Calculated properties

When N on O's site in amorphous InGaZnO4 of low density (5.24 g/cm³) (at an O site originally bonded to Ga at 1.82 Å, In at 2.15 Å, In at 2.19 Å) is calculated with HISS (remark: a learned potential made the glass; not checked against measurements, and a related check on crystals missed; a single hole may be bound too weakly; one site in one model), the effective Hubbard correlation energy U of the defect is 1.46 eV.
We ran r2SCAN with semicore states on an O atom (bonded to 2 In and 2 Zn at 1.95 to 2.32 Å) in amorphous In-Zn oxide (In:Zn = 2:1) (defect-free, quenched sample 1) (remark: such values missed their lab check; a learned potential made the glass; the sign means little, as η is near 1) and found that its C_Q (e²qQ/h) of ¹⁷O is 1.72 MHz.